Simulation summary

When Li2WReO6 (space group R3) is calculated with DFT-r2SCAN, the net spin moment is 0.0 μ_B/atom.